Simulation summary

Crystal & Case & Theory & Remark & Result \\
\hline
the gas-phase reaction Ru(tmm)(CO)2 + Si(OH)(CH3)(OSiH3)2 → RuH(OSi(CH3)(OSiH3)2)(tmm)(CO)2 & second reactant: a molecular model of a silanol beside a methyl; surface modeled: a low-k organosilicate; tmm: trimethylenemethane & r2SCAN-D4//ωB97X-D3(BJ) & not checked against measurements; the saddle lies below the product & ΔH‡ (298 K, singlet path, vs. separated reactants) 49.4 kJ mol⁻¹ \\
4H-SiC(0001), with one H on each top Si atom, after adsorbing 8.1 H per nm² & A = 0.98 nm² per surface cell & rev-vdW-DF2//r2SCAN+rVV10 & a rebuilt layer, which a real surface needn't reach; on the hexagonally stacked one of this polytype's two terraces; r2SCAN+rVV10 missed its lab check on level shifts & vacuum potential energy step change from the unmodified surface, relative to the deep-slab potential -0.42 eV \\
bare TiN(100) & reaction Mo(NtBu)2(NMe2)2 → Mo(NtBu)2(NMe2)* + NMe2* (Mo(NtBu)2(NMe2)2 = bis(tert-butylimido)bis(dimethylamido)molybdenum) at a full inhibitor layer of 3-hexyne (bound by hexyne → C6H9* + ½ H2; 2.8 per nm²), less one molecule per cell,, 1.78 nm² cell, gas at 10 Pa & transition-state theory on optB88-vdW//r2SCAN+rVV10 & not checked against measurements; a product has no bond to the surface, and might desorb; from a constrained structure, not a true saddle; the product can fall back, so it assumes a further step that takes 1 s; with estimated vibrations & log10 of the net turnover frequency in s⁻¹ at 150 °C, neglecting competing reactions -12.9; log10 of the net turnover frequency in s⁻¹ at 250 °C, neglecting competing reactions -14.1; log10 of the net turnover frequency in s⁻¹ at 350 °C, neglecting competing reactions -14.9 \\
RhCl3* + Al* → RhCl2* + AlCl* step on the (111) surface of Rh & - & harmonic transition-state theory on rev-vdW-DF2 & this method missed its lab check on barriers; no saddle, as the path falls straight to the products & log10 of the forward rate constant in s⁻¹ at 200 °C, per site at unit coverages 12.6; log10 of the forward rate constant in s⁻¹ at 300 °C, per site at unit coverages 12.5; log10 of the forward rate constant in s⁻¹ at 400 °C, per site at unit coverages 12.4 \\
α-cristobalite SiO$_2$(101) surface with 4.9 single silanol groups per nm² & Zr atom (bonded to 4 F, and to 2 O of the surface) of intact adsorbed ZrF4, surface concentration Γ = 0.61 nm⁻² & r2SCAN ΔSCF on r2SCAN+rVV10 geometries & its lab check passed, but had no case like this; its calibration, in a metal, may not carry over; less sure for a transition metal in a compound & Zr 3d5/2 BE (vs. E$_{vac}$ of the adsorbate-free surface, one-point calibration to experiment) 189.24 eV \\
chlorine-passivated silicon (001) 2×1 surface having SB steps with rebonded edge atoms & reaction GeH2(g) + Cl* → GeH2Cl* (insertion in a surface bond) at a surface Si atom that is rebonded to a step, lateral cell area of 4.73 nm² & rev-vdW-DF2//r2SCAN+rVV10 & not checked against measurements & E$_a$ from the adsorbed state 1.15 eV; transition-state energy relative to the separated reactants 0.00 eV; reverse activation energy 1.73 eV \\
pristine (111) facet of Cu & ordered monolayer of the phosphonic acid C11H26NO3P (R-PO(OH)2 → RPO3H* + ½ H2, R = 11-aminoundecyl), 1-molecule cell, 3.64 molecules/nm² & r2SCAN+rVV10 on rev-vdW-DF2 geometries & this kind of calculation missed its lab check; such changes were mostly too negative & Φ$_{coated}$ − Φ$_{uncoated}$ -2.00 eV \\
transition state for gas-phase ligand exchange between TiCl$_4$ and Al(CH$_3$)$_3$ to give Ti(CH$_3$)Cl$_3$ and Al(CH$_3$)$_2$Cl & step 2 of 2 on the singlet surface & ωB97X-D3(BJ) & - & abs(ν$_{imag}$) 61 cm-1; net charge of the first reactant fragment from Hirshfeld population analysis -0.15 e \\